Simulation summary

- TiNiAg [I4mm]: PBEsol electronic DOS in a window of about ±0.4 eV centered on the Fermi energy 0.508 states/eV per atom
- monoclinic Au3CuIn [P21/c]: r²SCAN electronic DOS in a window of about ±0.4 eV centered on the Fermi energy 0.263 states/eV per atom
- Y4Pd12PS15 [R32]: optB88-vdW electronic DOS in a window of about ±0.4 eV centered on the Fermi energy 0.271 states/eV per atom
- orthorhombic CrZrTaC3 [Imm2], nitrogen substitutional on carbon (N_C) (site 1 of 3), 1-in-15 replacement: r²SCAN electronic DOS in a window of about ±0.4 eV centered on the Fermi energy 0.232 states/eV per atom, spin polarization near the Fermi level 24.62 %, total magnetization of the cell 13.15 Bohr magnetons, largest on-site spin moment 2.451 Bohr magnetons
- Ir4Ga3Al [P4/mmm], neutral Ir-on-Al antisite, 32-atom cell: PBEsol electronic DOS in a window of about ±0.4 eV centered on the Fermi energy 0.430 states/eV per atom
- cubic Ir2Si [Fm-3m], arsenic substitutional on silicon (As_Si), 1-in-8 replacement: PBEsol electronic DOS in a window of about ±0.4 eV centered on the Fermi energy 0.756 states/eV per atom
- monoclinic Zr2PtSi2 [C2/m], titanium substitutional on zirconium (Ti_Zr), 1-in-14 replacement: HSE06 electronic DOS in a window of about ±0.4 eV centered on the Fermi energy 0.420 states/eV per atom
- Hf3NbC4 [Cmmm], Si substituting for C (next to 4 Hf and 2 Nb), 1 in 16: MS0 electronic DOS in a window of about ±0.4 eV centered on the Fermi energy 0.230 states/eV per atom
- TiO [P-62m], Lu substituting for Ti (3-fold site), 1 in 18: HSE06 electronic DOS in a window of about ±0.4 eV centered on the Fermi energy 0.091 states/eV per atom
- tetragonal TiV2Sn [P42/mmc], neutral vanadium-on-titanium antisite defect, supercell of 32 atoms: HISS electronic DOS in a window of about ±0.4 eV centered on the Fermi energy 0.719 states/eV per atom
- rhombohedral Pt3Sn4 [R-3m], lead substitutional on tin (Pb_Sn) (7-fold site), x_Pb = 6.25%: optB88-vdW electronic DOS in a window of about ±0.4 eV centered on the Fermi energy 0.339 states/eV per atom
- rhombohedral Nb3Mo3AgAl [R3]: rSCAN electronic DOS in a window of about ±0.4 eV centered on the Fermi energy 1.028 states/eV per atom
- Ca5As3 [P63/mcm], Sr substituting for Ca (14-fold site), 1 in 20: GAM electronic DOS in a window of about ±0.4 eV centered on the Fermi energy 0.276 states/eV per atom
- tetragonal CaLaPd5P2 [P4/mmm], zirconium substitutional on lanthanum (Zr_La), 1-in-4 replacement: PBEsol electronic DOS in a window of about ±0.4 eV centered on the Fermi energy 0.303 states/eV per atom
- Ti3Pt [Pm-3n], Y substituting for Pt, 12.5% Y: SG4 electronic DOS in a window of about ±0.4 eV centered on the Fermi energy 1.200 states/eV per atom
- hexagonal Sr5Al5Sn [P-6m2], mercury substitutional on aluminum (Hg_Al) (3-fold site), 1-in-20 replacement: OFR2 electronic DOS in a window of about ±0.4 eV centered on the Fermi energy 0.404 states/eV per atom
- hexagonal Au2Ga2Sn [P63/mmc]: LDA electronic DOS in a window of about ±0.4 eV centered on the Fermi energy 0.336 states/eV per atom
- tetragonal TaV2W2Si10 [I4/mmm], molybdenum substitutional on tungsten (Mo_W), x_Mo = 12.5%: rMS-RPBEl electronic DOS in a window of about ±0.4 eV centered on the Fermi energy 0.281 states/eV per atom
- hexagonal Ba2Ga3Si [P-6m2], neutral interstitial barium (Ba_i), supercell of 24 atoms: MS2 electronic DOS in a window of about ±0.4 eV centered on the Fermi energy 0.454 states/eV per atom
- hexagonal Ti2Pd2InGa [P-6m2], neutral gallium-on-indium antisite defect (Ga_In), supercell of 36 atoms: optB86b-vdW electronic DOS in a window of about ±0.4 eV centered on the Fermi energy 0.757 states/eV per atom
- tetragonal Hf4AlP [P4/mcc], yttrium substitutional on hafnium (Y_Hf), 1-in-16 replacement: r²SCAN electronic DOS in a window of about ±0.4 eV centered on the Fermi energy 0.628 states/eV per atom
- monoclinic ordered Sn0.5Ge0.1875Si0.3125 [Pm], phosphorus substitutional on silicon (P_Si) (site 3 of 5), 1-in-10 replacement: PBEsol electronic DOS in a window of about ±0.4 eV centered on the Fermi energy 0.177 states/eV per atom
- orthorhombic Nb12MoAl3 [Pmmm], neutral vacant niobium site (Va_Nb) (site 1 of 5), supercell of 32 atoms: HSE06 electronic DOS in a window of about ±0.4 eV centered on the Fermi energy 0.808 states/eV per atom
- tetragonal ZrIr2In [P4/mmm], yttrium substitutional on zirconium (Y_Zr), 1-in-8 replacement: PBEsol electronic DOS in a window of about ±0.4 eV centered on the Fermi energy 0.372 states/eV per atom